DFT results

formula, space group, system, theory, theoretical lowest direct bandgap [eV]
C2HCl5, "Pnma, #62", pressure: 2 GPa, r2SCAN+D3(BJ), 4.725